formula  symmetry  theory  permittivity at 633 nm (ε1)  permittivity at 633 nm (ε2)
Ag1 Fe1 Pd1 Pt1  P4mm  r²SCAN  -5.1  22